B2 Ir11 Rh1 Sc2 Sn2 (Pmm2, No. 25)
functional: DFT-r2SCAN
volumetric mass density: 16.42 g cm⁻³
energy relative to the most stable decomposition products: 42 meV per atom
cohesive energy per atom: 6.65 eV per atom
total density of states (TDOS) at E_F: 0.33 per eV per atom

MgTaO3 (Pnma)
functional: DFT-r2SCAN
volumetric mass density: 7.64 g cm⁻³
energy relative to the most stable decomposition products: 19 meV per atom
cohesive energy per atom: 6.61 eV per atom

O6 Se2 Si1 (P6_3mc, No. 186)
functional: DFT-r2SCAN
formation energy from the elements: -1.3 eV per atom

Ga3 Lu1 O6 (C2/c, No. 15)
functional: r²SCAN+rVV10
formation energy from the elements: -2.6 eV per atom

Ga1 Ir1 Mn2 (I-4m2, No. 119)
functional: DFT-r2SCAN
magnetization μ_0M (r2SCAN): 0.01 T

O2 P2 Te1 (P1, No. 1)
functional: r²SCAN+rVV10
volumetric mass density: 3.87 g cm⁻³
energy relative to the most stable decomposition products: 58 meV per atom
cohesive energy per atom: 4.21 eV per atom

B14 F6 Sr3 (Cmcm, No. 63)
functional: r²SCAN+rVV10
volumetric mass density: 3.51 g cm⁻³
energy relative to the most stable decomposition products: 161 meV per atom
cohesive energy per atom: 5.84 eV per atom

perovskite BiCu3Fe4O12
functional: r²SCAN+U
incompressibility: 207 GPa

Fe3 Ga1 O6 (P3, No. 143)
functional: DFT-HSE06
net magnetic moment μ: 0.2 μB/atom

Fe2OsO6 (Pbcn)
functional: r²SCAN+U
formation energy from the elements: -1.5 eV per atom

Li1 Lu1 O2 (I4_1/amd, No. 141)
functional: a fit to the RPA's screening (on r²SCAN's bands)
inverse screening radius: 1.42 Å⁻¹

TiVN2 (Fd-3m), (100) surface
functional: DFT-r2SCAN
E_vac − E_F: 3.0 eV